Computed values

PbUF6 (Cmme) by r2SCAN+U → energy above hull 0.0 meV/atom, density 7.22 g/cm³
HfPTe (Immm) by r2SCAN meta-GGA → interband ε2 (3 eV) 11, interband ε2 (5 eV) 13
CuS2O7 (P-1) by r2SCAN+U → mean field temperature 18 K, Curie Weiss temperature -11 K, magnon bandwidth 11 meV, fastest magnon speed 6.9 km/s, slowest magnon speed 0.69 km/s
CoAg3Zn4 (P4/mmm) by r2SCAN meta-GGA → plasma frequency 6.32 eV, rms Fermi velocity 9.76 ×10⁵ m/s, resistivity times mean free path 12.8 ×10⁻¹⁶ Ω m², lowest plasma frequency 4.33 eV, highest plasma frequency 7.11 eV, resistivity times mean free path along best axis 10.4 ×10⁻¹⁶ Ω m²
TiFeIr4Zn2 (P4/mmm) by r2SCAN meta-GGA → interband ε2 (0.5 eV) 22, interband ε2 (0.75 eV) 17, interband ε2 (1 eV) 15, interband ε2 (1.25 eV) 18, interband ε2 (1.5 eV) 29, interband ε2 (2 eV) 31
Li2CaMnCl8 (P-1) by r2SCAN+U+rVV10 → energy above hull 65 meV/atom, density 2.38 g/cm³
Ba2HfS4 (Pnma) by r2SCAN+rVV10 → energy above hull 102 meV/atom, cohesive energy 5.51 eV/atom, density 4.72 g/cm³, formation energy with spin-orbit coupling -2.159 eV/atom
YRuSn (P4/nmm) by r2SCAN meta-GGA → mean Bader charge (Y) 1.64 e, mean Bader charge (Ru) -1.04 e, mean Bader charge (Sn) -0.60 e
Ni4Cu2Zn (C2/m) by r2SCAN meta-GGA → elastic constant (C46) 0.8 GPa
Mg2Ni12Si7 (P-6) by r2SCAN meta-GGA → mean Bader charge (Mg) 1.67 e, mean Bader charge (Ni) -0.42 e, mean Bader charge (Si) 0.24 e
C14H10O2N2Br2 (P-1) by r2SCAN+rVV10 → hole mass (at 15° from the normal to the ab plane) 0.61 m_e, hole mass (at 13° from b) 2.3 m_e
SrHfO3 (Pnma) by r2SCAN meta-GGA → bulk over shear modulus 1.73, longitudinal sound speed 6.22 km/s, transverse sound speed 3.56 km/s, mean sound speed 3.95 km/s, Debye temperature 492 K, minimum lattice thermal conductivity 1.3 W/(m K); vs experiment: longitudinal speed of sound 6118 m/s (orthorhombic perovskite, ceramic, 298 K, 91% dense, ultrasonic pulse-echo), transverse speed of sound 3531 m/s (orthorhombic perovskite, ceramic, 298 K, 91% dense, ultrasonic pulse-echo), Debye temperature 490 K (orthorhombic perovskite, ceramic, from elastic constants, 91% dense, ultrasonic pulse-echo)
YSc2CBi (P4/mmm) by r2SCAN meta-GGA → mean Bader basin volume (Y) 16.0 Å³, mean Bader basin volume (Sc) 12.7 Å³, mean Bader basin volume (C) 19.1 Å³, mean Bader basin volume (Bi) 42.6 Å³
ordered SrPdGa0.5Al0.5 (Ibam) by r2SCAN meta-GGA → plasma frequency 4.60 eV, rms Fermi velocity 5.91 ×10⁵ m/s, resistivity times mean free path 14.7 ×10⁻¹⁶ Ω m², lowest plasma frequency 2.29 eV, highest plasma frequency 5.41 eV, resistivity times mean free path along best axis 10.8 ×10⁻¹⁶ Ω m²
NASICON-type PbTi4(PO4)6 by r2SCAN meta-GGA → bulk modulus 69 GPa
Pd2Pt3Sn2 (C2/m) by r2SCAN meta-GGA → resistivity times mean free path along worst axis 15.8 ×10⁻¹⁶ Ω m²